Simulation summary

| compound | system | functional | remark | net Ir GPC at 300 °C [atoms/nm²] |
|---|---|---|---|---|
| thermal ALD of iridium on the Ir(111) surface by exposure to dicarbonyl(ethylcyclopentadienyl)iridium(I), CH$_{3}$CH$_{2}$I and H$_{2}$ in that order | doses: 10 Pa for 2 s then 100 Pa for 10 s then 100 Pa for 10 s, with 5 s purges | a mean-field microkinetic model on r2SCAN+rVV10//rev-vdW-DF2 (worse than guessing on published processes) | this model missed its lab check; the precursor already loosens a ligand as it lands; the model has no sink for the precursor's carbon, so any that stays limits growth; self-limited growth, with solid C favoured; growth that counts as self-limited may still rise with the dose | 0.28 |